DFT results

Calculations on Ge replacing N (GeN) in 2H-AlN (spin-polarized, total moment 1 μB at charge state +4 and 2 μB at charge state +3) with HISS + one-dimensional multiphonon theory with HSE06 coupling (remark: one charge is never the lowest (negative U); an unsure charge correction; from an extrapolated curve; the repulsion is overstated; depends on where the coupling is taken; such values missed their lab check badly, and real capture can be far faster) yield a σ_p(T = 300 K) for direct multiphonon capture of a hole at a defect of charge +3 of 4e-22 cm².
Calculations on Ni replacing Hf (NiHf) in monoclinic HfO₂ (spin-polarized, total moment 1 μB at charge state -1 and 2 μB at charge state -2) with HISS + one-dimensional multiphonon theory with HSE06 coupling (remark: the spin is unsure; the host also self-traps holes; near or past the s-wave limit, so it only shows fast capture; depends on where the coupling is taken; such values missed their lab check badly, and real capture can be far faster) yield a σ_p(T = 300 K) for direct multiphonon capture of a hole at a defect of charge -2 of 1.6e-14 cm².